First-principles data

Crystal; Symmetry; Case; Functional; Remark; Oxygen-17 hyperfine interaction tensor eigenvalue closest to zero [MHz]; Intermediate-magnitude principal value of the ¹⁷O hyperfine tensor [MHz]; Principal component of A(¹⁷O) with the largest absolute value [MHz]; Core-polarization contribution to the ¹⁷O isotropic hyperfine coupling constant [MHz]
quartz (silicon(IV) oxide); P3221, No. 154; nearest-neighbor Mg_Si–C_O pair, charge 0, spin 1, about C1 symmetry, nucleus: O with 2 Si at 1.62 Å, 2.97 Å from the atom with the most spin; HSE06; the ground state is unsure; -7.19; -7.55; -10.4; 0.59
monoclinic HfO2; P21/c; Cr on Hf's site, charge -1, spin 3/2, about C1 symmetry, nucleus: O with 1 Cr at 1.94 Å and 2 Hf at 2.04 to 2.05 Å, 1.94 Å from the atom with the most spin; HSE06; -; -0.27; 1.25; 6.71; -0.48